Relaxed structures from a DFT study of the gas-phase protolysis TaH3Cp2 + HCOOH → TaH2(HCOO)Cp2 + H2

They can include metastable forms and fragments. Learned potentials proposed many of the starting structures.

A free molecule (11 C, 13 H, 2 O and 1 Ta atoms, singlet), relaxed in ωB97X-D3(BJ):
27
pbc="F F F"
Ta 0.198 -0.392 0.119
C 0.47 -0.031 -2.281
H 1.287 0.594 -2.634
C 0.549 -1.424 -2.012
H 1.413 -2.063 -2.181
C -0.731 -1.845 -1.536
H -1.025 -2.868 -1.313
C -1.559 -0.697 -1.459
H -2.602 -0.687 -1.149
C -0.807 0.431 -1.916
H -1.141 1.466 -1.959
C 0.282 1.169 1.996
H 1.082 1.903 2.04
C 0.347 -0.158 2.497
H 1.177 -0.599 3.046
C -0.9 -0.793 2.204
H -1.201 -1.789 2.521
C -1.69 0.13 1.473
H -2.702 -0.044 1.116
C -0.949 1.347 1.339
H -1.259 2.247 0.81
H 1.533 -1.477 0.484
H -0.045 -2.034 0.57
O 1.082 2.637 -0.694
C 2.056 1.936 -0.453
H 3.087 2.354 -0.525
O 2.049 0.689 -0.102
